Calculated properties

Na(Hf) in baddeleyite-type HfO₂ (overall spin moment 0 μB when the defect charge is -1, 1 μB when it is -2) was studied in DD-r²SCAN (remark: one charge is never the lowest (negative U); the carrier changes its orbital on the way; one vibration describes it poorly; the host also self-traps holes; from an extrapolated curve; such barriers missed their lab check, and real ones can be far lower), where its classical capture barrier from the configuration-coordinate curves (hole capture at charge -2) equals 0.63 eV and its Marcus capture barrier (hole capture at charge -2) equals 0.25 eV.
Within r²SCAN, an O atom (bonded to 3 In at 2.11 to 2.31 Å) in amorphous 5:1:3 indium-gallium-zinc oxide (non-defective cell, melt-quench realization 1) (remark: such values missed their lab check; a learned potential made the glass) is found to have a quadrupole coupling C_Q of ¹⁷O of -3.04 MHz and a field-gradient asymmetry η of 0.59.
An O atom (bonded to 2 Al at 1.82 to 2.02 Å and 1 Ti at 1.86 Å; bonded to the added Al; 2.0 Å into the amorphous Al2O3 from the electrode's outer plane) at Al on Ti's site (2.0 Å into the amorphous Al2O3 from the electrode's outer plane) in a stack of amorphous Al₂O₃ layer between (001)-oriented TiN electrodes with an additional 5.2 oxygen atoms per square nanometre was studied in r²SCAN ΔSCF (remark: atoms' shifts narrowly missed their lab check; one small model of the interface; the stack has a lower, rebuilt form; includes a wider rearrangement of the stack; atoms move off their sites), where its core-level O 1s binding-energy shift (relative to the same atom without the defect) equals 0.98 eV.
Within PBEsol ΔSCF on r²SCAN geometries, P(O) in corundum (Al₂O₃) (charge +1, atom: Al with 5 O at 1.74 to 2.28 Å and 1 P at 2.20 Å, 2.2 Å from the defect) (remark: such values missed their lab check, which had only other elements) is found to have a core-level Al 2p binding-energy shift (relative to the perfect crystal) of 0.13 eV.
Within r²SCAN-D4//ωB97X-D3(BJ), the gas-phase ion-pair formation e⁻ + GeCl3(OPh) → GeCl2(OPh)⁺ + Cl⁻ + e⁻ (remark: not checked against measurements) is found to have a thermochemical threshold energy at 0 K of 8.21 eV.
An In atom (bonded to 5 O at 2.05 to 2.31 Å) in underdense amorphous InGaZnO₄ of density 4.75 g/cm³ (non-defective cell, melt-quench realization 5) was studied in r²SCAN with semicore states (remark: such values missed their lab check, which had only other elements; a learned potential made the glass), where its quadrupole coupling C_Q of ¹¹⁵In equals -286 MHz.
vacancy-compensated Al-doped Hf₀.₅Zr₀.₅O₂ in the antipolar Pbca structure, 18.8% Al on cation sites, 4.69% V_O on O sites (cell and ions relaxed to zero stress, single Hf₁₃Zr₁₃Al₆O₆₁ SQS cell) was studied in r²SCAN (remark: not checked against measurements), where its shortest edge of the pseudocubic cell equals 5.006 Å, its middle edge of the pseudocubic cell equals 5.031 Å and its longest edge of the pseudocubic cell equals 5.166 Å.
monoclinic P21/c Hf₀.₅Zr₀.₅O₂ with 6.25% cation-site Sc doping and 1.56% of O sites vacant for charge compensation (εxx = εyy = +1% referred to the polar phase's (111) plane, this phase's own lowest-energy orientation, one SQS realization, Hf₁₅Zr₁₅Sc₂O₆₃) was studied in LDA (remark: not checked against measurements), where its mean static permittivity (at fixed strain) equals 19.3, its static permittivity normal to the film (at fixed strain, with its long axis at about 55° to the film's normal, its twofold axis at about 55° to the film's normal and the normal within its obtuse angle) equals 19.9, its mean optical permittivity equals 5.29, its lowest principal static permittivity (at fixed strain) equals 17.2, its middle principal static permittivity (at fixed strain) equals 19.9 and its highest principal static permittivity (at fixed strain) equals 20.8.
CH₂C(ads) on Ti₅Si₃(0001) with Si/Ti termination was studied in RPBE//rev-vdW-DF2 (remark: the same calculation in rev-vdW-DF2 missed its lab check; its magnetic state may differ from rev-vdW-DF2's; the program warned about an electronic state), where its formation energy (against CH4(g) and H2(g)) equals 2.19 eV.
gaseous SiF(NH2)3 (name: triaminofluorosilane) was studied in binary-encounter-Bethe (BEB) theory on Hartree-Fock orbitals with an ωB97M-V threshold (remark: not checked against measurements), where its total electron-impact ionization cross section at 70 eV equals 10.6 Å², its total electron-impact ionization cross section at 100 eV equals 10.7 Å², its total electron-impact ionization cross section at 200 eV equals 8.91 Å², its total electron-impact ionization cross section at 500 eV equals 5.43 Å² and its total electron-impact ionization cross section at 1000 eV equals 3.34 Å².
the aqueous equilibrium [Co(C6H5N3)(H2O)5]²⁺ ⇌ [Co(C6H4N3)(H2O)5]⁺ + H⁺ (ligand, in any protonation state: benzotriazole) was studied in PBE0-D3(BJ)/SMD//B3LYP-D4 with 12 explicit outer waters (remark: the same calculation in ωB97M-V/SMD missed its lab check; the method's mean absolute error on like measurements is 2.2 log units), where its pKa at 25 °C equals 3.5.
the gas-phase dissociative electron attachment e⁻ + NiF(dmamp) → NiF⁻ + dmamp (dmamp: 1-dimethylamino-2-methyl-2-propoxo) was studied in B2GP-PLYP-D3(BJ)//ωB97X-D3(BJ) (remark: not checked against measurements; a ground state's spin is unsure), where its thermochemical threshold energy at 0 K equals 3.45 eV.